Relaxed structures from a DFT study of Ru on Al's site in InAl3As4 (P-43m)

They can include metastable forms and reference structures, such as a clean host or a free molecule. Learned potentials proposed many of the starting structures, and made any amorphous part.

A periodic cell (Al35As48In12Ru, charge -2, atomic moments summing to 2.1 μB), relaxed in r2SCAN:
96
Lattice="5.7807 11.5614 5.7807 5.7807 5.7807 -11.5614 -5.7807 11.5614 -5.7807" pbc="T T T"
As 1.524 18.869 -15.807
Al 0.002 14.463 -14.45
Al 2.884 23.096 -14.414
As 4.265 13.074 -13.075
As 1.497 15.855 -13.067
As 4.262 18.847 -13.075
In 0.013 11.57 -11.571
Al 2.877 14.456 -11.577
In -0.059 17.379 -11.599
Al 2.875 20.262 -11.577
In 5.769 23.135 -11.559
Al 2.907 8.699 -11.54
In 5.725 11.529 -11.528
As 1.51 13.077 -10.057
As 4.281 15.827 -10.064
As 1.507 18.84 -10.07
As 4.282 21.613 -10.052
As 4.272 10.02 -10.028
As -1.507 15.83 -10.045
As 7.291 18.837 -10.043
Al 0.017 8.663 -8.671
Ru 5.782 8.66 -8.671
Al -2.873 11.542 -8.671
Al 2.903 11.533 -8.708
Al -0.001 14.443 -8.685
Al 5.783 14.431 -8.672
Al 2.883 17.331 -8.686
Al 0 20.223 -8.689
Al 5.783 20.24 -8.671
Al 2.895 23.121 -8.674
Al 8.669 23.118 -8.667
Al 2.899 5.776 -8.627
As 4.253 7.312 -7.319
As 1.514 10.047 -7.284
As 7.294 10.022 -7.313
As 4.274 13.049 -7.294
As -1.492 13.063 -7.306
As 1.507 15.825 -7.289
As 7.285 15.827 -7.28
As 4.273 18.839 -7.301
As 10.053 18.842 -7.275
As 1.502 21.614 -7.289
As 7.283 21.608 -7.292
As 4.268 24.637 -7.286
Al 2.886 2.887 -5.765
In 0.007 5.783 -5.767
Al 2.898 8.623 -5.79
Al -2.881 8.667 -5.786
In 5.836 11.529 -5.816
In 0.003 11.55 -5.794
Al -2.896 14.404 -5.767
Al 2.899 14.43 -5.79
Al 8.687 14.458 -5.761
In -0.006 17.331 -5.784
In 5.791 17.349 -5.774
Al 2.896 20.223 -5.788
In -5.726 11.595 -5.747
As -1.487 10.039 -4.281
As 4.283 10.051 -4.297
As 1.509 13.059 -4.272
As 7.288 13.076 -4.263
As -1.505 15.832 -4.28
As 4.278 15.826 -4.281
As 10.066 15.854 -4.274
As 1.512 18.839 -4.281
As 7.299 18.838 -4.269
As 4.291 21.608 -4.293
As 1.507 7.275 -4.244
Al 0.002 2.882 -2.87
Al 2.876 5.749 -2.874
Al -0.006 8.652 -2.888
Al 2.892 11.53 -2.902
Al -2.9 11.561 -2.932
Al -0.008 14.443 -2.892
Al 5.778 14.438 -2.882
Al 2.891 17.325 -2.891
Al 0.017 20.23 -2.889
As 1.496 4.265 -1.477
As 4.269 7.282 -1.514
As 1.499 10.045 -1.501
As 4.255 13.058 -1.513
As 1.497 15.834 -1.497
As 7.264 15.815 -1.492
As 4.276 18.837 -1.514
As -1.502 18.868 -1.514
As 1.514 21.609 -1.515
Al 2.88 8.651 0.007
In -0.008 11.571 -0.008
In 5.779 11.563 -0.002
Al 2.886 14.444 0.008
As 1.508 7.264 1.51
As 4.28 10.046 1.5
As 7.288 13.052 1.517
As 4.276 15.829 1.509
As 1.51 18.851 1.505
Al 2.904 11.55 2.905

A periodic cell (Al35As48In12Ru, atomic moments summing to 0.7 μB), relaxed in r2SCAN:
96
Lattice="5.7807 11.5614 5.7807 5.7807 5.7807 -11.5614 -5.7807 11.5614 -5.7807" pbc="T T T"
As 1.517 18.909 -15.742
Al 2.888 11.559 -14.443
Al -0.001 14.47 -14.446
Al 2.915 17.342 -14.425
As 4.28 13.053 -13.052
As 1.502 15.851 -13.053
As 4.27 24.637 -13.068
In -0.009 11.585 -11.565
Al 2.892 14.456 -11.558
In -0.02 17.404 -11.601
In 5.791 5.846 -11.513
In 5.777 11.533 -11.517
Al 2.932 20.221 -11.548
As 1.498 13.084 -10.051
As 4.29 15.842 -10.065
As -1.507 15.866 -10.075
As 1.511 18.855 -10.061
As 4.292 21.63 -10.051
As 4.239 9.993 -10.02
As 7.292 24.644 -10.039
Ru 5.782 8.715 -8.684
Al -2.896 11.567 -8.665
Al 2.864 11.557 -8.669
Al 5.785 14.447 -8.674
Al -0.008 14.478 -8.675
Al 2.892 17.337 -8.684
Al 8.678 17.34 -8.659
Al 5.783 20.238 -8.669
Al 2.893 23.121 -8.673
As 4.281 7.361 -7.376
As 7.316 9.975 -7.321
As 1.476 10.069 -7.287
As -1.521 13.086 -7.285
As 4.268 13.064 -7.305
As 1.51 15.846 -7.287
As 7.279 15.842 -7.283
As 4.257 18.862 -7.302
As 10.048 18.864 -7.279
As 1.501 21.627 -7.285
As 7.267 21.631 -7.285
As 4.261 24.65 -7.295
Al 2.884 2.901 -5.778
Al -2.894 8.683 -5.769
Al 2.881 8.693 -5.801
In 5.788 11.527 -5.836
In -0.008 11.585 -5.776
Al 2.895 14.447 -5.788
Al -2.881 14.477 -5.76
Al 8.669 14.456 -5.779
In 0.02 17.372 -5.788
In 5.759 17.35 -5.796
Al 2.889 20.244 -5.779
Al 8.628 20.226 -5.784
As 1.517 7.283 -4.286
As -1.497 10.06 -4.272
As 4.282 10.059 -4.295
As 7.284 13.049 -4.294
As 1.518 13.072 -4.273
As 4.272 15.837 -4.284
As -1.467 15.851 -4.283
As 10.058 15.851 -4.283
As 7.255 18.849 -4.278
As 1.516 18.867 -4.259
As 4.271 21.636 -4.28
Al -0.001 2.899 -2.88
Al 2.89 5.782 -2.885
Al 0.011 8.663 -2.888
Al 5.786 8.679 -2.901
Al 2.895 11.551 -2.897
Al 5.779 14.445 -2.905
Al 0.021 14.458 -2.888
Al -2.869 17.324 -2.897
Al 2.892 17.338 -2.888
Al 8.653 17.349 -2.911
Al 0.002 20.25 -2.876
Al 5.761 20.24 -2.891
As 1.502 4.282 -1.491
As 4.277 7.299 -1.517
As 1.515 10.049 -1.502
As -1.476 13.073 -1.503
As 4.266 13.074 -1.517
As 1.509 15.848 -1.494
As 7.278 15.842 -1.512
As 4.257 18.861 -1.507
As 1.497 21.648 -1.475
Al 2.897 8.666 0.005
In 0.027 11.568 0.006
In 5.778 11.576 -0.002
Al 2.895 14.456 0.004
In 0.005 17.362 0.007
In 5.769 17.351 -0.005
As 1.518 7.278 1.516
As 4.281 10.064 1.506
As 1.521 13.075 1.521
As 7.284 13.077 1.514
As 4.276 15.844 1.508

A periodic cell (Al35As48In12Ru, charge +2, atomic moments summing to 0.7 μB), relaxed in r2SCAN:
96
Lattice="5.7807 11.5614 5.7807 5.7807 5.7807 -11.5614 -5.7807 11.5614 -5.7807" pbc="T T T"
As 1.48 18.912 -15.779
Al 0.002 14.452 -14.448
Al 2.897 17.334 -14.408
As 4.266 13.054 -13.059
As 1.499 15.831 -13.052
As 4.26 24.621 -13.066
In -0.01 11.572 -11.561
In 0.023 17.352 -11.55
In 5.781 17.356 -11.554
Al 2.895 14.453 -11.549
Al 2.899 20.211 -11.542
As 1.513 13.055 -10.051
As 7.285 13.086 -10.054
As -1.514 15.849 -10.067
As 4.279 15.84 -10.058
As 4.28 21.629 -10.063
As 4.323 9.98 -9.982
As 1.505 18.854 -10.041
As 7.291 24.633 -10.042
Ru 5.78 8.654 -8.662
Al 0.007 14.469 -8.669
Al 5.784 14.468 -8.668
Al 2.9 17.343 -8.668
Al 8.66 17.337 -8.676
Al 5.783 20.235 -8.67
Al 2.893 23.112 -8.665
Al 2.888 11.577 -8.626
As 7.24 9.998 -7.351
As 4.296 7.34 -7.331
As 1.492 10.058 -7.284
As -1.52 13.074 -7.288
As 4.275 13.09 -7.287
As 1.502 15.85 -7.278
As 7.284 15.842 -7.28
As 4.265 18.862 -7.287
As 1.503 21.621 -7.28
As 7.285 21.625 -7.27
As 4.27 24.636 -7.294
Al -2.896 8.677 -5.77
Al 2.879 8.719 -5.763
In 0.006 11.594 -5.776
In 5.75 11.581 -5.775
Al -2.882 14.503 -5.8
Al 2.892 14.47 -5.775
Al 8.667 14.451 -5.787
In 0.004 17.376 -5.787
In 5.773 17.354 -5.795
In 11.529 17.355 -5.787
Al 2.884 20.241 -5.776
Al 8.66 20.198 -5.794
As 1.502 7.289 -4.29
As -1.508 10.072 -4.279
As 4.282 10.067 -4.266
As 1.517 13.08 -4.268
As 7.302 13.054 -4.282
As -1.496 15.841 -4.276
As 4.282 15.85 -4.274
As 10.065 15.832 -4.282
As 1.508 18.858 -4.256
As 7.281 18.854 -4.264
As 4.269 21.623 -4.274
Al 2.888 5.799 -2.895
Al 0.005 8.685 -2.884
Al 5.781 8.68 -2.879
Al 2.894 11.577 -2.88
Al 0.016 14.465 -2.89
Al 5.782 14.453 -2.903
Al 2.892 17.345 -2.885
Al 8.663 17.325 -2.928
Al -0.013 20.241 -2.887
Al 5.767 20.239 -2.893
Al 2.881 23.126 -2.895
As 1.495 4.285 -1.517
As 4.264 7.301 -1.511
As 1.504 10.068 -1.502
As -1.503 13.086 -1.512
As 4.282 13.081 -1.506
As 1.508 15.843 -1.499
As 7.289 15.846 -1.506
As 4.261 18.865 -1.504
As 1.501 21.634 -1.485
In 0.03 5.8 -0.003
Al 2.893 8.687 -0.001
In 5.779 11.572 0.002
Al 2.893 14.457 -0.001
Al 8.667 14.453 -0.007
In 5.765 17.35 -0.011
In 0.008 17.355 0
As 4.277 10.065 1.505
As 1.509 13.074 1.507
As 7.291 13.078 1.506
As 4.278 15.839 1.5
Al 2.895 5.795 2.849
Al 5.777 14.455 2.879
Al 2.889 17.331 2.89
As 4.271 13.073 4.257

A periodic cell (Al17As24In6Ru, charge +2, net moment 1 μB), relaxed in HSE06:
48
Lattice="-5.7807 -5.7807 5.7807 -5.7807 5.7807 5.7807 -5.7807 0 -11.5614" pbc="T T T"
As -7.26 1.581 -7.353
Al -8.674 -2.829 -5.805
In -11.528 -0.004 -5.783
In -5.716 0.005 -5.779
Al -8.672 2.95 -5.755
As -7.288 -1.483 -4.295
As -10.057 1.52 -4.294
As -10.097 -4.187 -4.194
As -13.041 -1.573 -4.193
Ru -11.567 -2.884 -2.88
Al -8.66 0.033 -2.943
Al -2.889 -0.016 -2.892
Al -11.564 2.893 -2.891
Al -5.787 2.89 -2.865
Al -14.465 0.029 -2.838
As -10.081 -1.569 -1.583
As -7.265 -4.267 -1.51
As -15.842 -1.487 -1.486
As -4.268 -1.521 -1.514
As -13.075 1.525 -1.487
As -7.295 1.489 -1.506
As -10.055 4.257 -1.504
Al -8.656 -2.94 0.011
In -11.6 -0.003 -0.002
In -5.779 -0.02 -0.017
In -0.062 0.005 -0.006
Al -8.662 2.875 0.003
As -10.059 -4.263 1.526
As -13.074 -1.483 1.533
As -7.296 -1.511 1.485
As -10.039 1.47 1.487
As -4.296 1.511 1.51
As -7.289 4.261 1.511
Al -2.893 0 2.831
Al -5.778 -2.892 2.862
Al -8.672 -0.033 2.889
Al -11.546 2.883 2.862
Al -5.801 2.881 2.916
Al -14.453 0.003 2.951
As -7.285 -4.261 4.255
As -10.046 -1.514 4.291
As -4.276 -1.487 4.252
As -7.308 1.47 4.294
Al -8.687 -2.938 5.77
In -11.562 -0.019 5.79
Al -8.682 2.874 5.781
As -10.049 1.486 7.287
As -7.288 4.261 7.285

A periodic cell (Al17As24In6Ru, net moment 1 μB), relaxed in HSE06:
48
Lattice="-5.7807 -5.7807 5.7807 -5.7807 5.7807 5.7807 -5.7807 0 -11.5614" pbc="T T T"
As -7.293 -1.48 -10.034
As -10.061 -1.503 -7.261
As -7.347 1.586 -7.324
Al -8.626 -2.869 -5.784
In -5.771 0.071 -5.847
Al -8.715 2.913 -5.762
In -11.564 -5.707 -5.708
In -11.582 -0.056 -5.713
As -7.24 -1.466 -4.31
As -10.071 1.501 -4.267
As -10 -4.191 -4.217
As -13.086 -1.573 -4.172
Ru -11.565 -2.927 -2.882
Al -8.648 0.005 -2.922
Al -2.888 0.007 -2.887
Al -11.562 2.899 -2.886
Al -14.472 0.005 -2.849
As -10.033 -1.581 -1.6
As -7.242 -4.272 -1.507
As -4.268 -1.507 -1.504
As -13.05 1.504 -1.502
As -7.288 1.513 -1.52
As -10.045 4.296 -1.519
In -11.536 -0.058 -0.063
Al -8.645 -2.903 -0.017
In -5.796 -0.005 -0.01
Al -8.673 2.897 -0.008
As -10.041 -4.264 1.495
As -13.058 -1.5 1.49
As -7.292 -1.509 1.508
As -10.055 1.48 1.473
As -4.317 1.507 1.516
As -7.287 4.274 1.512
Al -11.552 -2.885 2.88
Al -5.787 -2.888 2.908
Al -14.412 0.015 2.894
Al -8.67 0.003 2.892
Al -2.928 0.015 2.897
Al -11.54 2.896 2.863
Al -5.802 2.894 2.927
As -7.299 -4.263 4.296
As -10.043 -1.51 4.28
As -7.287 1.478 4.318
As -4.32 4.312 4.319
Al -8.692 -2.902 5.811
In -11.54 -0.006 5.794
Al -8.666 2.899 5.8
As -10.051 1.512 7.308

A periodic cell (Al17As24In6Ru, charge -1, net moment 2 μB), relaxed in HSE06:
48
Lattice="-5.7807 -5.7807 5.7807 -5.7807 5.7807 5.7807 -5.7807 0 -11.5614" pbc="T T T"
As -7.279 -1.468 -10.042
Al -8.658 0.06 -8.647
As -10.023 -1.493 -7.284
As -7.32 1.613 -7.269
Al -8.616 -2.905 -5.818
In -5.813 0.058 -5.821
In -11.528 -5.722 -5.746
In -11.59 -0.074 -5.746
Al -8.728 2.875 -5.741
As -10.027 -4.166 -4.291
As -7.263 -1.5 -4.293
As -10.088 1.462 -4.247
Ru -11.564 -2.892 -2.889
Al -8.693 -0.059 -2.873
Al -2.891 -0.003 -2.89
Al -11.565 2.887 -2.891
Al -5.812 2.891 -2.919
As -7.274 -4.269 -1.488
As -10.024 -1.617 -1.489
As -4.273 -1.509 -1.495
As -13.039 1.463 -1.533
As -7.311 1.5 -1.524
As -10.065 4.31 -1.522
Al -8.637 -2.89 0.048
In -11.533 -0.073 -0.037
In -5.8 0.002 -0.005
Al -8.691 2.901 -0.019
As -10.058 -4.282 1.512
As -13.103 -1.491 1.504
As -7.263 -1.501 1.545
As -10.069 1.498 1.484
As -4.292 1.51 1.491
As -7.29 4.273 1.496
Al -5.755 -2.888 2.917
Al -8.674 0.019 2.89
Al -14.468 0.062 2.867
Al -11.558 2.89 2.886
Al -5.788 2.89 2.896
As -10.082 -1.505 4.234
As -7.288 -4.28 4.271
As -7.277 1.497 4.298
As -4.299 4.279 4.292
Al -8.709 -2.89 5.737
In -11.544 0 5.782
Al -8.655 2.9 5.803
As -7.32 -1.616 7.27
As -10.037 1.499 7.305
Al -8.652 -0.058 8.652

A periodic cell (Al17As24In6Ru, charge -2, net moment 3 μB), relaxed in HSE06:
48
Lattice="-5.7807 -5.7807 5.7807 -5.7807 5.7807 5.7807 -5.7807 0 -11.5614" pbc="T T T"
As -7.285 -1.488 -10.049
Al -8.676 -0.004 -8.615
As -10.066 -1.53 -7.256
As -7.304 1.509 -7.3
Al -8.672 -2.946 -5.76
In -5.842 0.007 -5.806
Al -8.674 2.834 -5.799
As -10.043 -4.27 -4.258
As -7.297 -1.518 -4.256
As -10.068 1.494 -4.263
Ru -11.566 -2.896 -2.89
Al -5.8 -2.89 -2.874
Al -8.684 -0.007 -2.853
Al -2.892 0.014 -2.89
Al -11.563 2.88 -2.89
As -7.302 -4.285 -1.499
As -10.038 -1.525 -1.521
As -4.279 -1.498 -1.499
As -13.058 1.495 -1.517
As -7.274 1.535 -1.513
As -10.059 4.291 -1.512
Al -8.68 -2.848 -0.007
In -17.281 0.008 0.023
In -11.522 -0.033 -0.04
In -5.793 0.01 0.007
Al -8.685 2.903 -0.007
As -10.053 -4.289 1.479
As -13.058 -1.529 1.473
As -7.284 -1.5 1.535
As -10.075 1.525 1.511
As -4.264 1.496 1.501
As -7.285 4.285 1.499
Al -14.451 -0.004 2.833
Al -11.552 -2.888 2.854
Al -5.794 -2.888 2.926
Al -8.673 0.032 2.891
Al -5.767 2.891 2.875
As -10.059 -1.502 4.247
As -7.293 -4.289 4.301
As -7.272 1.526 4.272
As -4.268 4.261 4.257
Al -8.664 -2.85 5.791
In -11.55 0.01 5.77
In -5.819 -0.032 5.815
Al -8.661 2.904 5.791
As -7.305 -1.521 7.3
As -10.072 1.532 7.294
Al -8.661 -0.007 8.633

A periodic cell (Al17As24In6Ru, charge +3), relaxed in HSE06:
48
Lattice="-5.7807 -5.7807 5.7807 -5.7807 5.7807 5.7807 -5.7807 0 -11.5614" pbc="T T T"
As -7.262 1.619 -7.384
Al -8.678 -2.822 -5.825
In -11.519 -0.003 -5.775
In -5.698 -0.018 -5.751
Al -8.667 2.958 -5.739
As -7.3 -1.487 -4.289
As -10.052 1.523 -4.294
As -13.056 4.252 -4.276
As -10.094 -4.144 -4.164
As -13.057 -1.579 -4.18
Ru -11.568 -2.871 -2.881
Al -8.655 0.04 -2.936
Al -2.883 -0.02 -2.891
Al -11.561 2.88 -2.889
Al -5.789 2.894 -2.859
Al -14.474 0.036 -2.843
As -10.074 -1.569 -1.591
As -7.286 -4.253 -1.523
As -15.835 -1.497 -1.495
As -4.254 -1.525 -1.515
As -13.079 1.527 -1.49
As -7.283 1.488 -1.5
As -10.064 4.25 -1.503
Al -8.651 -2.926 0.011
In -11.61 -0.005 -0.009
In -5.768 -0.024 -0.021
In -0.077 -0.024 -0.038
Al -8.662 2.869 -0.002
As -10.06 -4.247 1.526
As -13.069 -1.478 1.54
As -7.286 -1.506 1.481
As -10.025 1.462 1.487
As -4.268 1.523 1.529
As -7.298 4.258 1.509
Al -2.885 -0.025 2.831
Al -5.774 -2.884 2.853
Al -8.676 -0.058 2.891
Al -11.538 2.874 2.859
Al -5.815 2.867 2.917
Al -14.459 -0.016 2.955
As -4.282 -1.481 4.247
As -7.279 -4.241 4.254
As -10.058 -1.514 4.295
As -7.329 1.46 4.295
Al -8.692 -2.927 5.765
In -11.573 -0.019 5.787
Al -8.682 2.867 5.791
As -10.062 1.484 7.283

A periodic cell (Al17As24In6Ru, charge -3, net moment 2 μB), relaxed in HSE06:
48
Lattice="-5.7807 -5.7807 5.7807 -5.7807 5.7807 5.7807 -5.7807 0 -11.5614" pbc="T T T"
As -7.282 -1.46 -10.037
Al -8.689 0.021 -8.599
As -10.069 -1.526 -7.253
As -7.363 1.544 -7.266
Al -8.631 -2.938 -5.79
In -5.853 0.044 -5.821
Al -8.714 2.841 -5.772
In -11.489 -5.735 -5.743
In -11.628 -0.069 -5.71
As -9.98 -4.234 -4.294
As -7.289 -1.506 -4.261
As -13.001 -1.613 -4.176
As -10.084 1.478 -4.244
Ru -11.565 -3.096 -2.891
Al -5.8 -2.882 -2.883
Al -2.895 0.022 -2.89
Al -11.564 2.875 -2.891
Al -8.717 -0.045 -2.832
As -10.117 -1.619 -1.611
As -7.295 -4.27 -1.496
As -4.283 -1.489 -1.493
As -13.039 1.477 -1.535
As -7.297 1.54 -1.517
As -10.063 4.317 -1.525
In -11.489 -0.072 -0.076
Al -8.706 -2.818 -0.038
In -5.806 0.028 0.006
Al -8.698 2.924 -0.011
As -10.046 -4.275 1.479
As -13.056 -1.525 1.47
As -7.292 -1.495 1.531
As -10.081 1.528 1.502
As -4.273 1.51 1.498
As -7.284 4.295 1.496
Al -14.437 0.019 2.818
Al -11.557 -2.883 2.856
Al -5.791 -2.886 2.926
Al -8.673 0.052 2.891
Al -5.769 2.899 2.885
As -7.303 -4.277 4.303
As -10.051 -1.497 4.254
As -7.266 1.528 4.281
Al -8.638 -2.82 5.823
In -11.541 0.026 5.771
Al -8.648 2.922 5.797
As -10.052 1.536 7.298
Al -8.625 -0.044 8.611
As -10.056 -1.508 10.041

A periodic cell (Al17As24In6Ru, charge -1), relaxed in HSE06:
48
Lattice="-5.7807 -5.7807 5.7807 -5.7807 5.7807 5.7807 -5.7807 0 -11.5614" pbc="T T T"
As -7.3 -1.454 -10.027
As -10.071 -1.514 -7.259
As -7.429 1.615 -7.271
In -5.805 0.1 -5.871
Al -8.576 -2.88 -5.827
In -11.539 -5.686 -5.701
In -11.607 -0.095 -5.684
Al -8.771 2.9 -5.727
As -9.928 -4.168 -4.291
As -7.23 -1.464 -4.319
As -10.1 1.481 -4.239
As -13.018 -1.638 -4.112
Ru -11.558 -3.108 -2.883
Al -14.446 -0.039 -2.881
Al -8.676 -0.038 -2.906
Al -2.892 0.014 -2.891
Al -11.568 2.903 -2.889
As -10.098 -1.632 -1.663
As -7.24 -4.272 -1.511
As -4.271 -1.505 -1.505
As -13.032 1.48 -1.536
As -7.304 1.512 -1.534
As -10.048 4.323 -1.536
Al -8.677 -2.878 -0.061
In -11.516 -0.093 -0.098
In -5.807 0.004 -0.013
Al -8.686 2.91 -0.022
As -10.038 -4.263 1.477
As -13.058 -1.507 1.479
As -7.306 -1.512 1.495
As -10.062 1.477 1.458
As -4.322 1.51 1.513
As -7.29 4.28 1.504
Al -11.553 -2.891 2.868
Al -5.798 -2.891 2.91
Al -14.404 0.035 2.852
Al -8.672 0.012 2.89
Al -2.944 0.032 2.933
Al -11.54 2.894 2.853
Al -5.805 2.895 2.927
As -7.311 -4.261 4.305
As -10.039 -1.517 4.28
As -7.281 1.475 4.322
As -4.328 4.311 4.316
Al -8.667 -2.873 5.846
In -11.531 0.002 5.789
Al -8.658 2.907 5.804
As -10.043 1.513 7.315

A periodic cell (Al17As24In6Ru, charge +1, net moment 2 μB), relaxed in HSE06:
48
Lattice="-5.7807 -5.7807 5.7807 -5.7807 5.7807 5.7807 -5.7807 0 -11.5614" pbc="T T T"
As -7.301 -1.493 -10.036
As -10.065 -1.511 -7.272
As -7.372 1.601 -7.349
In -5.736 0.076 -5.859
Al -8.616 -2.853 -5.807
Al -8.73 2.93 -5.752
In -11.604 -5.703 -5.706
In -11.567 -0.07 -5.716
As -7.237 -1.455 -4.333
As -10.077 1.497 -4.273
As -9.976 -4.175 -4.2
As -13.131 -1.589 -4.161
Ru -11.568 -2.922 -2.888
Al -8.63 0.022 -2.945
Al -2.89 -0.008 -2.89
Al -11.563 2.898 -2.892
Al -14.498 0.022 -2.835
As -9.998 -1.596 -1.62
As -7.233 -4.273 -1.518
As -4.268 -1.52 -1.513
As -13.049 1.501 -1.508
As -7.286 1.506 -1.521
As -10.042 4.283 -1.526
In -11.558 -0.07 -0.069
Al -8.625 -2.928 -0.007
In -5.793 -0.016 -0.02
Al -8.67 2.886 -0.009
As -10.039 -4.263 1.498
As -13.059 -1.509 1.494
As -7.291 -1.51 1.5
As -10.05 1.456 1.456
As -4.33 1.506 1.517
As -7.292 4.263 1.513
Al -11.533 2.889 2.841
Al -11.552 -2.895 2.885
Al -5.794 -2.892 2.894
Al -14.399 -0.001 2.912
Al -8.673 -0.015 2.889
Al -2.944 0 2.87
Al -5.815 2.886 2.938
As -7.304 -4.261 4.284
As -10.052 -1.513 4.278
As -7.298 1.454 4.326
As -4.332 4.322 4.331
Al -8.719 -2.926 5.79
In -11.549 -0.016 5.794
Al -8.675 2.886 5.794
As -10.061 1.506 7.302

A periodic cell (Al17As24In6Ru, charge +1), relaxed in HSE06:
48
Lattice="-5.7807 -5.7807 5.7807 -5.7807 5.7807 5.7807 -5.7807 0 -11.5614" pbc="T T T"
As -7.25 1.558 -7.325
Al -8.675 -2.843 -5.789
In -11.558 -0.003 -5.777
In -5.74 0.005 -5.8
Al -8.673 2.936 -5.769
As -7.271 -1.491 -4.295
As -10.062 1.512 -4.294
As -10.106 -4.213 -4.224
As -13.022 -1.555 -4.208
Ru -11.569 -2.895 -2.883
Al -8.665 0.013 -2.942
Al -2.892 -0.006 -2.891
Al -11.564 2.9 -2.89
Al -5.781 2.888 -2.886
Al -14.459 0.011 -2.839
As -10.101 -1.558 -1.572
As -7.261 -4.274 -1.511
As -4.273 -1.51 -1.507
As -13.068 1.518 -1.485
As -7.291 1.487 -1.517
As -10.044 4.262 -1.504
Al -8.662 -2.927 -0.007
In -11.568 -0.003 -0.01
In -5.787 -0.014 -0.013
In -0.038 0.009 0.016
Al -8.656 2.877 -0.002
As -10.056 -4.274 1.504
As -13.064 -1.477 1.513
As -7.293 -1.514 1.488
As -10.043 1.483 1.488
As -4.303 1.506 1.511
As -7.287 4.274 1.506
Al -5.783 -2.895 2.885
Al -14.454 0.012 2.926
Al -8.672 -0.02 2.889
Al -2.892 0.009 2.854
Al -11.542 2.887 2.87
Al -5.805 2.887 2.91
As -7.289 -4.275 4.276
As -10.047 -1.516 4.29
As -4.282 -1.48 4.269
As -7.303 1.483 4.292
As -4.294 4.288 4.295
Al -8.679 -2.927 5.79
In -11.555 -0.014 5.787
Al -8.688 2.876 5.785
As -10.055 1.484 7.296
As -7.298 4.266 7.282

A periodic cell (Al17As24In6Ru, charge -2, net moment 1 μB), relaxed in HSE06:
48
Lattice="-5.7807 -5.7807 5.7807 -5.7807 5.7807 5.7807 -5.7807 0 -11.5614" pbc="T T T"
As -7.277 -1.433 -10.029
Al -8.676 0.083 -8.617
As -10.028 -1.49 -7.274
As -7.396 1.643 -7.218
Al -8.565 -2.905 -5.853
In -5.834 0.098 -5.829
In -11.502 -5.684 -5.73
In -11.616 -0.102 -5.71
Al -8.774 2.877 -5.696
As -9.945 -4.14 -4.336
As -7.257 -1.486 -4.293
As -13.01 -1.677 -4.196
As -10.11 1.451 -4.216
Ru -11.561 -3.126 -2.887
Al -5.778 -2.876 -2.894
Al -14.397 -0.088 -2.923
Al -2.89 0.018 -2.885
Al -11.561 2.901 -2.887
Al -8.723 -0.09 -2.847
As -10.11 -1.68 -1.574
As -13.008 1.453 -1.554
As -7.27 -4.252 -1.481
As -4.272 -1.491 -1.487
As -7.324 1.511 -1.528
As -10.061 4.346 -1.524
In -11.497 -0.099 -0.064
Al -8.672 -2.839 0.006
In -5.809 0.025 0
Al -8.697 2.924 -0.02
As -10.046 -4.263 1.505
As -13.089 -1.488 1.501
As -7.27 -1.494 1.542
As -10.071 1.512 1.484
As -4.291 1.529 1.491
As -7.287 4.291 1.499
Al -14.444 0.082 2.844
Al -11.586 -2.881 2.866
Al -5.756 -2.881 2.924
Al -8.67 0.04 2.895
Al -5.785 2.902 2.905
As -10.068 -1.497 4.249
As -7.294 -4.262 4.286
As -7.27 1.508 4.311
As -4.301 4.29 4.299
Al -8.666 -2.84 5.788
In -11.531 0.022 5.786
Al -8.644 2.924 5.814
As -10.019 1.51 7.318

A periodic cell (Al17As24In6Ru, charge +2, net moment 1 μB), relaxed in DD-RSH-CAM:
48
Lattice="-5.7807 -5.7807 5.7807 -5.7807 5.7807 5.7807 -5.7807 0 -11.5614" pbc="T T T"
As -7.266 1.585 -7.357
Al -8.674 -2.828 -5.804
In -11.53 -0.009 -5.779
In -5.718 0.012 -5.786
Al -8.673 2.951 -5.756
As -7.286 -1.481 -4.297
As -10.056 1.521 -4.294
As -10.092 -4.183 -4.19
As -13.047 -1.579 -4.189
Ru -11.567 -2.884 -2.879
Al -8.659 0.033 -2.945
Al -2.889 -0.016 -2.892
Al -11.564 2.893 -2.891
Al -5.787 2.89 -2.865
Al -14.465 0.028 -2.836
As -10.075 -1.576 -1.589
As -7.264 -4.266 -1.511
As -15.843 -1.485 -1.484
As -4.268 -1.523 -1.515
As -13.075 1.526 -1.487
As -7.297 1.489 -1.506
As -10.054 4.256 -1.505
Al -8.655 -2.943 0.011
In -11.598 -0.008 -0.006
In -5.779 -0.02 -0.017
In -0.061 0.012 0
Al -8.662 2.875 0.004
As -10.059 -4.262 1.528
As -13.075 -1.483 1.534
As -7.297 -1.512 1.486
As -10.04 1.468 1.485
As -4.299 1.513 1.51
As -7.289 4.261 1.512
Al -2.894 0.001 2.829
Al -5.778 -2.892 2.862
Al -8.672 -0.032 2.889
Al -11.545 2.884 2.86
Al -5.801 2.881 2.918
Al -14.453 0.004 2.953
As -7.285 -4.261 4.255
As -10.045 -1.515 4.29
As -4.275 -1.487 4.251
As -7.306 1.469 4.296
Al -8.687 -2.941 5.77
In -11.562 -0.019 5.79
Al -8.681 2.874 5.78
As -10.047 1.486 7.287
As -7.289 4.261 7.285
